Compound; Space group; System; Method; Remark; Result
otherwise H-passivated Si(001)-(2×1) surface; -; band of the umbrella of GeH3 bonded to Ge (one mode per cell) at the reacting site before the step GeH3* → GeH* + H2(g) (at the two atoms of one dimer (Ge-GeH3 and Ge-H)), lateral cell size 2.4 nm²; DFT-PBEsol; -; harmonic frequency ω 729 cm⁻¹
N on O's site in amorphous In-Zn oxide (In:Zn = 2:1); -; at an O site originally bonded to In at 2.09 Å, In at 2.09 Å, In at 2.12 Å, Fermi level at the conduction band minimum, against ½N2 and ½O2; hybrid DFT (HSE06); "a learned potential made the glass; not checked against measurements, and a related check on crystals missed; one site in one model; includes a lasting rearrangement of the glass"; formation energy in charge state -1 4.48 eV
single gas-phase pair of neutral S and Os atoms; -; lowest-energy spin-unrestricted solution found; scalar-relativistic Hartree-Fock; unlike r2SCAN's; "twice the total spin projection (2S_z) at 1.5 Å 2; twice the total spin projection (2S_z) at 1.6 Å 4; twice the total spin projection (2S_z) at 1.8 Å 4"
gaseous FeCpH(CO)2⁻; -; doublet, anion of: dicarbonyl(cyclopentadienyl)hydridoiron; PBE0-D3(BJ)//ωB97X-D3(BJ); -; electronic energy difference E(quartet) − E(doublet) 0.54 eV
amorphous InGaZnO4 (a-InGaZnO4); -; "O atom (neighbours Ga at 2.05 Å (which has 6 O), Zn at 2.05 Å (5 O), Ga at 2.09 Å (4 O), In at 2.15 Å (5 O); 2.85 Å from the defect) at an O vacancy (charge 0; the missing O was bonded to 2 Ga and 1 Zn; nearest metals Ga at 1.6 Å, Zn at 1.6 Å, Ga at 1.7 Å, Zn at 3.1 Å and In at 3.3 Å), spectral broadening 1 eV, measured ZnO peak used as the energy calibration standard"; LAK with a full core hole on r²SCAN geometries; "not checked against measurements; a learned potential made the glass"; "σ_peak (O K-edge absorption, 1st of 4 peaks) 1.04 Mb; X-ray absorption cross-section σ at the 2nd of 4 O K-edge peaks 0.73 Mb; peak absorption cross section σ_peak at the oxygen K edge (3rd peak out of 4) 0.62 Mb; O K-edge XAS peak cross-section (peak 4 of 4) 0.39 Mb"
single Ta atom on free-standing monolayer 1H-WS2 with a single W vacancy; -; as adsorbed, periodic sheet model with 80 atoms; HSE06+rVV10 on r²SCAN+rVV10 geometries; -; "E_HOMO vs. vacuum level on the side with the atom -6.16 eV; lowest unoccupied eigenvalue aligned to the electrostatic vacuum potential on the atom's side -5.77 eV"
wurtzite GaN; P63mc; interstitial F next to interstitial F, charge -1, spin 1/2, about Cs symmetry, nucleus: Ga with 4 N at 1.90 to 1.97 Å, 1.9 Å from the atom with the most spin, mean of 2 alike; DD-PBE0 on HSE06 geometries; the sign means little, as η is near 1; CQ(⁶⁹Ga) 20.8 MHz
a-In–Ga–Zn–O with cation ratio In:Ga:Zn = 4:1:1; -; Ga atom (bonded to 5 O at 1.85 to 2.13 Å), melt-quench model no. 4, without defects; DFT (r2SCAN); "such values missed their lab check; a learned potential made the glass; the sign means little, as η is near 1"; "⁷¹Ga NMR quadrupolar coupling parameter C_Q 13.6 MHz; electric field gradient asymmetry parameter 0.98"